First-principles data

r2SCAN+rVV10 run on clean InAs(110) slab, etch step CF3I(g) → CF3 (on 1 In) + I (on 1 As) (CF3I breaking its C-I bond), 1.57 nm² surface cell finished: I-C separation at the saddle point (bond broken in the reaction) = 2.81 Å, lower bound on the imaginary frequency of the first-order saddle point = 145 1/cm